[r²SCAN] HfRuNiSi2 in I-4m2, neutral Ni-on-Hf antisite, 25-atom cell: density of states within about 0.4 eV of the Fermi level = 0.429 states/eV per atom